First-principles data

At the r2SCAN level, a neutral Cs-on-K antisite in Cs4KCuO2Se [P4/mmm] (36-atom cell, from the pure elements) shows an energy of formation of 0.03 eV.
According to TASK, HfTiZrS3Se3 [R3, #146] has an electron effective mass of 0.72 m_0.